First-principles data

[DFT (r2SCAN)] Er3Ru2GaGe2 (Cmcm), (010) surface: adsorption energy of intact N₂ (r²SCAN) = -1.62 eV
[hybrid DFT (HSE06)] Sr7Sn23Sb2O32 (P1): calculated energy band gap = 1.4 eV
[hybrid DFT (HSE06)] calciborite (CaB₂O₄): calculated direct band gap = 7.93 eV
[DFT (r2SCAN)] LaPt2Si2 (P4/nmm): mass density = 10.62 g/cm3, energy relative to competing phases = -83 meV per atom, cohesive energy (E_coh) = 6.11 eV/atom, DOS at the Fermi level = 0.49 per eV per atom